Computed values

Re on Al's site in wurtzite AlN (P63mc) (net spin 2 μB at charge +2 and 1 μB at charge +1) was studied in DD-r2SCAN (remark: such values missed their lab check), where its emission width at 0 K (electron capture at charge +2) equals 0.47 eV and its emission width at 0 K (hole capture at charge +1) equals 0.47 eV.

The V(In)-Ga(Zn) complex in InGaZnO4 (indium gallium zinc oxide) (P2/m, No. 10) (ordered cation arrangement, at the In site with 6 O nearest neighbours, mean distance 2.19 Å, net magnetization 2 μB in charge state +2 and 1 μB in charge state +1) was studied in DFT-r2SCAN (remark: the same atoms are lower as another defect; one charge would lose its carrier to a band; from an extrapolated curve; such values missed their lab check), where its relaxation energy (charge +2, from the geometry of charge +1) equals 0.50 eV and its Huang Rhys factor (charge +2, from the geometry of charge +1) equals 14.

The point defect Rh(Ga) in hexagonal gallium mononitride (charge 0, spin 1, about C3v symmetry, nucleus: N with 4 Ga at 1.94 to 1.95 Å, 4.93 Å from the atom with the most spin, mean of 6 alike) was studied in DFT-HSE06, where its principal ¹⁴N hyperfine value (smallest in size) equals 1.55 MHz, its principal ¹⁴N hyperfine value (middle in size) equals 1.56 MHz, its principal ¹⁴N hyperfine value (largest in size) equals 2.50 MHz and its core-polarization part of the isotropic ¹⁴N hyperfine coupling equals -0.25 MHz.

Within DFT-r2SCAN, an O atom (bonded to 2 Ga and 2 Zn; to 2 Ga and 1 Zn without the defect; 3.16 Å from the defect) at an O vacancy holding one H (charge +1; as H on metal; the missing O was bonded to 2 In, 1 Ga and 1 Zn; nearest metals In at 2.0 Å, Zn at 2.1 Å, In at 2.4 Å, Ga at 3.0 Å and Ga at 3.3 Å) in amorphous mixed oxide of indium, gallium and zinc in the atomic proportions 1:3:2 (remark: not checked against measurements; a learned potential made the glass; without the cell's charged background, about 0.2 eV higher per unit of positive charge; with the core hole its sign may differ) is found to have an initial-state O 1s binding-energy shift (relative to its element's mean in the defect-free film) of 0.58 eV and an initial-state O 1s binding-energy shift (relative to the same atom without the defect) of 0.27 eV.